Calculated properties

| Compound | Space group | System | Method | Remark | Electron affinity [eV] | measured |
|---|---|---|---|---|---|---|
| MnTa2F12 (manganese tantalum fluoride) | - | neutral missing F atom (VF) (site 6 of 6) in a sheet, 30 atoms/cell | DFT (PBEsol) | - | 4.27 | - |
| As3 In5 P1 Sb1 | No. 44 | (100) surface, thickness t = 8.7 Å | TM | - | 3.92 | - |
| Al3 As2 In1 P2 | No. 8 | (010) surface, thickness t = 4.0 Å | N12-SX | - | 3.33 | - |
| SrAg2Te2 (strontium silver telluride) | No. 15 | (001) surface, thickness t = 10.1 Å | HSE06 hybrid DFT | - | 2.88 | - |
| Bi2 F1 In1 O4 | No. 12 | (010) surface, thickness t = 8.5 Å | DFT (PBEsol) | - | 4.00 | - |
| R-Nb2O5 | No. 12 | (010) surface, thickness t = 5.7 Å | HSE06 hybrid DFT | - | 3.32 | Nb2O5 (phase not stated): electron affinity 4.25 eV (from conduction band minimum versus vacuum) |
| CaYIr intermetallic | No. 216 | (110) surface, thickness t = 7.1 Å | r2SCAN meta-GGA | - | 3.00 | - |
| chalcopyrite BeGeAs2 | - | (110) surface, thickness t = 7.6 Å | HSE06 hybrid DFT | - | 4.55 | - |
| S1 Se7 Sn3 V1 | No. 6 | atomically thin sheet, 1-layer slab | HSE06+D3(BJ) | doubtful: this k-mesh is coarse for a metal | 5.84 | - |
| Ga1 Ge1 Sb1 Se1 | No. 156 | atomically thin sheet, 2L | HSE06+D3 | doubtful | 4.15 | - |
| Ac1 H1 O1 | No. 216 | (110) surface, thickness t = 6.2 Å | HSE06 hybrid DFT | - | 0.80 | - |
| ordered Hg0.75Zn0.25S | No. 8 | (010) surface, thickness t = 6.1 Å | HSE06 hybrid DFT | - | 4.19 | - |
| Pb3 Se2 Sn2 Te3 | No. 160 | (11-20) surface, thickness t = 6.6 Å | HSEsol | - | 3.93 | - |
| YGaI4 (yttrium gallium iodide) | No. 12 | atomically thin sheet, 2L | r²SCAN+rVV10 | - | 3.91 | - |
| YFeF6 (yttrium iron fluoride) | No. 225 | (001) surface, thickness t = 8.2 Å | HISS | - | 4.91 | - |
| VSnO4 (vanadium tin oxide) | No. 109 | (110) surface, thickness t = 9.2 Å | HSE06 hybrid DFT | doubtful | 5.82 | - |
| Ac1 H1 O2 | No. 11 | (100) surface, thickness t = 17.3 Å | r²SCAN+D3(BJ)-ATM | - | 1.13 | - |
| PbO2 (lead oxide) | - | slab cut parallel to the (110) plane, t ≈ 9 Å, outermost O atoms replaced with Se | optB88-vdW | - | 5.87 | - |
| Cs2Tl3Cl5 (cesium thallium chloride) | No. 12 | (100) surface, thickness t = 13.3 Å | HSE06 hybrid DFT | - | 1.77 | - |
| ZrReS4 | C2/m | sheet, 2 layers | HSE06 hybrid DFT | - | 5.89 | - |
| Cd4HgSe2Te3 | R3m | (010) surface, 6.7 Å film | PBEsol+D3(BJ) | - | 3.90 | - |
| IrIn2O6 | P42/mnm | (001) surface, 9.8 Å film | r2SCAN meta-GGA | - | 4.68 | - |
| Br1 H3 O1 | No. 160 | atomically thin sheet, 2L | DFT-LDA | doubtful | 3.35 | - |
| Al4 As3 Ga1 P2 | No. 44 | (100) surface, thickness t = 5.9 Å | r2SCAN meta-GGA | - | 4.99 | - |
| CsNaTe (cesium sodium telluride) | No. 129 | (100) surface, thickness t = 7.9 Å | r²SCAN+D4 | - | 1.85 | - |
| Bi1 In2 P1 | No. 122 | (110) surface, thickness t = 4.5 Å | DFT (PBEsol) | - | 3.57 | - |
| KMnF4 | P21/c | (010) surface, 11.5 Å film | r²SCAN+rVV10 | - | 4.10 | - |
| ScSbSe2Te | - | neutral Te vacancy (next to 3 Sb) in a sheet, 30-atom cell | DFT-LDA | doubtful | 4.75 | - |
| CdHg2Zn2Te5 | R3m | (010) surface, 4.5 Å film | r2SCAN meta-GGA | - | 3.43 | - |
| Ag2PdO2 (silver palladium oxide) | No. 12 | (110) surface, thickness t = 11.3 Å | HSE06 hybrid DFT | - | 4.88 | - |
| Tl2ZrBr6 (thallium zirconium bromide) | No. 148 | atomically thin sheet, 3L | r²SCAN+rVV10 | - | 4.01 | - |
| As2 O3 | No. 5 | atomically thin sheet, 4L | r²SCAN+D3(BJ) | - | 2.27 | - |